Computed values

| Crystal | Space group | Method | Result |
|---|---|---|---|
| ScHfP2 | P4/mmm | LDA | density of states within about 0.2 eV of the Fermi level 0.342 states/eV per atom; mean Fermi velocity 7.202 10⁵ m/s |
| NaZnAsO<sub>4</sub> | I-4, #82 | mBJ | mean electron effective mass 0.61 electron masses |